Calculated properties

Within r2SCAN, the (110) surface of HfZr3VN5 (I4mm) (4.5 Å film) (remark: not the ground state) is found to have an average nearest-neighbor distance of 2.153 Å, a film thickness t from the outermost nuclear positions of 2.418 Å and a shortest interatomic distance of 2.071 Å.